Simulation summary

r2SCAN meta-GGA gives double perovskite Sr2CdTeO6 an εs of 13.7.